Calculated properties

| crystal | symmetry | system | theory | average outward displacement of the defect's nearest neighbors [angstrom] | largest atomic shift in the host crystal [angstrom] |
|---|---|---|---|---|---|
| Sc8P3S4 | #12 | V_{S}⁰ center (site 2 of 3), calculated in a cell of 30 atoms | r2SCAN | 0.025 | 0.069 |
| Ba2MgAu4Ge3 | P-4m2 | neutral Au-on-Ge antisite (4-fold site), 30-atom cell | r2SCAN | 0.190 | 0.191 |